Computed values

| Compound | Space group | Theory | Number of electrons per f.u. not assigned to any atom |
|---|---|---|---|
| LaY15Sc4 | #123 | DFT (r2SCAN) | 0.55 |